compound	symmetry	theory	calculated bandgap energy [eV]
Pt₂GeO₆	C2/m	r2SCAN+rVV10	1.88